Computed values

α-cristobalite SiO₂ (101) with silanol number αOH = 4.9 nm⁻² (single silanols), N atom (in C8H19MoN2O; bonded to C and Mo; accepting an H bond from O) of the adsorbed product of the step O-Mo(NtBu)2(NMe2)* + H2O → O-Mo(NtBu)2(OH)* + HNMe2 (earlier: Mo(NtBu)2(NMe2)2 binds at O-H and loses NMe2 as HNMe2), 0.61 nm⁻² coverage | r²SCAN ΔSCF on r²SCAN+rVV10 geometries (remark: not checked against measurements; the product may have lower forms) | core-level N 1s binding-energy shift (relative to N bonded to C and Mo in gaseous Mo(NtBu)2(NMe2)2): 0.86 eV | initial-state part of the N 1s shift (relative to N bonded to C and Mo in gaseous Mo(NtBu)2(NMe2)2): 1.22 eV | final-state (screening) part of the N 1s shift (relative to N bonded to C and Mo in gaseous Mo(NtBu)2(NMe2)2): -0.36 eV